DFT results

Calculations on the (100) surface of MgSi2B12 (space group Pnma) (ending in Mg over 2 Si, from the bulk band edges) with r2SCAN yield an ionization energy of 5.26 eV.
With r2SCAN, we obtain for the (100) surface of Nb5Ga3 (space group I4/mcm) (ending in Nb over Ga) a tensile surface stress averaged over directions of 1.9 N/m.
Calculations on the CrAsO4(010) surface (space group No. 62) (terminated by half a layer of Cr over O, from the bulk band edges) with r2SCAN+U yield an electron affinity of 3.80 eV.
Calculations on a pair made of Al on the Ga site and a native Ga interstitial in GaN with r2SCAN (remark: Al_Ga–Ga_i(+3) has rearranged away from the named sites; the host may rearrange around Al_Ga–Ga_i(+1)) yield a transition level above valence band (+3/+1) of 1.61 eV.
With HSE06, we obtain for a pair made of Sn on the In site and Sn on the In site in CuAu-I ordered InGaAs2 (space group No. 115) (an ordered alloy) (remark: Sn_In–Sn_In(+2) can rearrange into a lower defect) a binding energy (positive if they attract) (Sn_In(+1) + Sn_In(+1) → Sn_In–Sn_In(+2)) of -0.26 eV.
With r2SCAN+rVV10, we obtain for the Sb2Se3(11-2) surface (space group No. 14) (terminated by Se over Se (out of SbSe), half a layer of Se, Sb (out of SbSe) and Sb) a surface energy of 0.35 J/m2.
With HSE06, we obtain for the Ag2GaAlTe4(110) surface (space group No. 82) (terminated by Te over AgAl, from the bulk band edges) an ionization energy of 5.54 eV.
Calculations on a native O interstitial in FrSc(SeO4)2 (space group No. 147) (in equilibrium with the phases into which the crystal would decompose) with r2SCAN with HSE06 band edges yield a formation energy with Fermi level at valence band top (charge +2) of -0.04 eV, a formation energy with Fermi level at valence band top (charge +1) of 0.44 eV, a formation energy with Fermi level at valence band top (charge 0) of 1.70 eV, a formation energy with Fermi level at valence band top (charge -1) of 5.98 eV and a formation energy with Fermi level at valence band top (charge -2) of 10.05 eV.